crystal & functional & remark & height of phosphorus above the surface atomic plane of the 2D layer (charge state 0) [Å] & Bader charge on P (q = 0) [e] & total spin magnetisation (q = -1) [μ_B] & P–Se bond length to the nearest neighbor (q = -1) [Å] & height of phosphorus above the surface atomic plane of the 2D layer (charge state -1) [Å] & Bader charge on P (q = -1) [e] \\
\hline
an adatom of P on free-standing monolayer 2H-WSe2 & HSE06 & the same atoms are lower as another defect; such sites, shapes and spins missed their lab check & 2.14 & 0.00 & 0.0 & 2.11 & 2.10 & -0.15 \\